r2SCAN run on Ti₇Co₁₆Ge₈Bi in Fm3̄m finished: net spin moment = 0.53 μB per atom
HSE06 run on Nd4CuTe3 in Pm-3m (remark: 4f levels left out) finished: calculated electronic band gap = 0.00 eV
r2SCAN run on Ta₂Au in P4₂/mnm, (301) surface plane finished: surface energy = 2.42 J/m^2
DD-r2SCANH with spin-orbit coupling run on strontium oxyorthosilicate (Sr₃SiO₅) in I4/mcm finished: difference between the lowest direct and fundamental band gaps (E_dir − Eg) in DD-r2SCANH = 0.02 eV
r2SCAN+rVV10 run on Ag₁₆Sn₇TcSe₁₆S₈ in Pm finished: net spin moment = 0.00 μB per atom
r2SCAN run on Sc4Ni2In5 in P2/m finished: theoretical density = 6.48 g cm⁻³, decomposition energy (negative if stable) = 10 meV/atom, E_coh = 3.94 eV per atom, density of states at the Fermi level = 0.55 per eV per atom
r2SCAN run on Ti₄GeSi₃ in P2₁/m, dilute solid solution of osmium finished: osmium heat of solution = 0.92 eV, solution energy of Os at the solubility limit = 1.85 eV, change in crystal volume on incorporating a single osmium impurity = -3.7 Å^3
HSE06 run on BaTi(AsO4)2 in C2/m finished: calculated electronic band gap = 4.44 eV
HSE06 run on TiMo3Sb4O4F36 in P1 finished: calculated minimum direct energy gap = 4.31 eV
HSE06 run on Bi₂₄NbAs₇S₄₈ in P1 finished: calculated minimum direct energy gap = 1.48 eV
r2SCAN run on Ca2IrO4 in P-62m, (10-10) surface finished: electron work function = 4.23 eV
r2SCAN run on PbLa3Te2 in Immm finished: calculated electronic band gap = 0.00 eV
r2SCAN+rVV10 run on Ba₃SnP₃ in P2₁/c finished: compression modulus = 42 GPa
HSE06 run on LiNbO3-type magnesium metatitanate finished: calculated electronic band gap = 5.18 eV [experimental value: MgTiO3 (R-3): band gap 3.7 eV (298 K)]
HSE06 run on BaAuO2 in C2/m finished: HSE06 conduction-band complexity factor = 3.8, HSE06 electron effective mass along the lightest direction = 0.61 m_e, HSE06 electron effective mass along the heaviest direction = 2.48 m_e, HSE06 minimum direct CB1–CB2 splitting near the CBM = 1.1 eV, assured Nv*K* for electrons (HSE06) = 3.3, assured HSE06 electron DOS effective mass = 2.27 m_e
r2SCAN run on Y₄NiRh₃ in Pm finished: ΔHf = -0.72 eV per atom
r2SCAN run on manganese distannide (MnSn₂) in I4/mcm, (101) surface plane finished: surface energy = 0.71 J/m^2
r2SCAN+rVV10 run on Bi₂OS₂ in P4/nmm finished: compression modulus = 72 GPa
r2SCAN+U run on TaMoO₄ in Cmmm finished: compression modulus = 228 GPa
HSE06 run on Nd₄Cu₂O₇ in C2/m (remark: 4f levels left out) finished: calculated minimum direct energy gap = 3.54 eV
r2SCAN run on ScTa₂O₆ in P321, (123̄1) surface plane finished: surface energy = 1.26 J/m^2
r2SCAN run on Ti5In2Al in I4/mmm finished: ΔHf = -0.27 eV per atom
r2SCAN run on BaPd₂P₄ in I4/mmm finished: theoretical density = 5.64 g cm⁻³, decomposition energy (negative if stable) = 21 meV/atom, E_coh = 4.16 eV per atom, density of states at the Fermi level = 0.24 per eV per atom
r2SCAN run on Zr₂CoNi₆ in C2/m finished: ΔHf = -0.36 eV per atom